Simulation summary

1. BaCdOSe (#6): PW91 directional harmonic mean hole mass ⟨1/m$_h$*⟩⁻¹ 0.494 m_e
2. ScAlO$_3$ (scandium orthoaluminate) (#155): PBE (remark: doubtful) directional harmonic mean hole mass ⟨1/m$_h$*⟩⁻¹ 1.825 m_e
3. RbKHgO$_2$ (#63): PBEsol directional harmonic mean hole mass ⟨1/m$_h$*⟩⁻¹ 2.523 m_e, energy relative to the composition-weighted average of K$_2$HgO$_2$ and Rb$_2$HgO$_2$ in their I4/mmm forms 6.345 meV per atom
4. In$_2$SeS (#160), isolated sheet, 1 layer thick: PBE+D3 directional harmonic mean hole mass ⟨1/m$_h$*⟩⁻¹ 3.958 m_e
5. Pb6S5Se (C2/m): RPBE (remark: doubtful) directional harmonic mean hole mass ⟨1/m$_h$*⟩⁻¹ 0.119 m_e
6. ZrSnHf$_4$O$_{12}$ (#23): PBEsol (remark: doubtful) directional harmonic mean hole mass ⟨1/m$_h$*⟩⁻¹ 2.286 m_e
7. In4BrCl3 (Cm): r2SCAN directional harmonic mean hole mass ⟨1/m$_h$*⟩⁻¹ 0.421 m_e, energy relative to the composition-weighted average of InBr and InCl in their Cmcm forms 4.241 meV per atom
8. SnGe$_3$S$_2$Te$_2$ (#6): PBEsol directional harmonic mean hole mass ⟨1/m$_h$*⟩⁻¹ 0.325 m_e
9. WMoO$_6$ (#31): LDA directional harmonic mean hole mass ⟨1/m$_h$*⟩⁻¹ 1.739 m_e
10. Al$_2$PAs (#31): PBEsol (remark: doubtful) directional harmonic mean hole mass ⟨1/m$_h$*⟩⁻¹ 0.446 m_e
11. K$_3$NaGa$_6$ (#107): PBE directional harmonic mean hole mass ⟨1/m$_h$*⟩⁻¹ 0.558 m_e
12. BaSrF$_2$Cl$_2$ (#74): PBE+D3(BJ) directional harmonic mean hole mass ⟨1/m$_h$*⟩⁻¹ 1.526 m_e
13. SnSiC2 (P3m1): PBE+D3(BJ) directional harmonic mean hole mass ⟨1/m$_h$*⟩⁻¹ 0.447 m_e
14. Ba$_4$F$_4$ICl$_3$ (#107): PBEsol (remark: doubtful) directional harmonic mean hole mass ⟨1/m$_h$*⟩⁻¹ 1.474 m_e
15. Ge$_3$SnSi$_2$N$_8$ (#6): LDA (remark: doubtful) directional harmonic mean hole mass ⟨1/m$_h$*⟩⁻¹ 1.442 m_e
16. Bi$_2$SeS$_2$ (#6): PBEsol+D3(BJ) directional harmonic mean hole mass ⟨1/m$_h$*⟩⁻¹ 0.265 m_e
17. K$_3$NaSe$_2$ (#115): RPBE (remark: doubtful) directional harmonic mean hole mass ⟨1/m$_h$*⟩⁻¹ 3.288 m_e
18. AgInCl4 (P-1): LDA (remark: doubtful) directional harmonic mean hole mass ⟨1/m$_h$*⟩⁻¹ 2.796 m_e
19. SnBiSbTe4 (R3m), sheet, 1 layer: rev-vdW-DF2 directional harmonic mean hole mass ⟨1/m$_h$*⟩⁻¹ 0.176 m_e
20. Ba$_3$SrF$_8$ (#221): PBEsol directional harmonic mean hole mass ⟨1/m$_h$*⟩⁻¹ 3.145 m_e, Hill-averaged shear modulus G$_H$ 27.67 GPa, VRH-averaged elastic modulus E 72.70 GPa, highest zone-center phonon frequency of the computed cell 330.3 cm⁻¹, energy relative to the composition-weighted average of BaF$_2$ and SrF$_2$ in their Fm$\bar{3}$m forms 9.416 meV per atom, Poisson's ratio (Voigt–Reuss–Hill average) 0.314
21. Bi$_2$Te$_3$ (dibismuth tritelluride) (#166), isolated sheet, thickness of 2 layers: vdW-DF-cx directional harmonic mean hole mass ⟨1/m$_h$*⟩⁻¹ 0.276 m_e
22. InAl$_2$P$_2$As (#44): PBE (remark: doubtful) directional harmonic mean hole mass ⟨1/m$_h$*⟩⁻¹ 0.522 m_e
23. Na$_3$LiH$_4$ (#221): r2SCAN directional harmonic mean hole mass ⟨1/m$_h$*⟩⁻¹ 1.070 m_e, Hill-averaged shear modulus G$_H$ 24.31 GPa, VRH-averaged elastic modulus E 55.78 GPa, highest zone-center phonon frequency of the computed cell 946.9 cm⁻¹
24. PbSi$_2$N$_4$ (#6): PBEsol (remark: doubtful) directional harmonic mean hole mass ⟨1/m$_h$*⟩⁻¹ 2.219 m_e
25. CsK$_3$P$_2$O$_6$F$_2$ (#31): r2SCAN (remark: doubtful) directional harmonic mean hole mass ⟨1/m$_h$*⟩⁻¹ 4.107 m_e
26. SrPb$_2$Al$_3$Ge$_3$H$_3$ (#146): r2SCAN directional harmonic mean hole mass ⟨1/m$_h$*⟩⁻¹ 0.772 m_e, highest zone-center phonon frequency of the computed cell 1417 cm⁻¹
27. MgHg$_3$Ge$_2$Se$_8$ (#5): optB88-vdW directional harmonic mean hole mass ⟨1/m$_h$*⟩⁻¹ 0.183 m_e, energy relative to the composition-weighted average of Hg$_2$GeSe$_4$ and Mg$_2$GeSe$_4$ in their I$\bar{4}$ forms -0.596 meV per atom
28. PbAl$_2$SnO$_6$ (#146): r2SCAN directional harmonic mean hole mass ⟨1/m$_h$*⟩⁻¹ 1.825 m_e
29. LaLuO$_3$ (lanthanum lutetium oxide) (#11): r2SCAN (remark: doubtful) directional harmonic mean hole mass ⟨1/m$_h$*⟩⁻¹ 5.160 m_e
30. Li$_4$NF (#88): PBEsol+D3 (remark: doubtful) directional harmonic mean hole mass ⟨1/m$_h$*⟩⁻¹ 4.427 m_e
31. Sr4HfZrTi2O12 (I4/mmm): LDA (remark: doubtful) directional harmonic mean hole mass ⟨1/m$_h$*⟩⁻¹ 1.269 m_e
32. SnGe$_2$Te$_2$Se (#1): r2SCAN directional harmonic mean hole mass ⟨1/m$_h$*⟩⁻¹ 0.067 m_e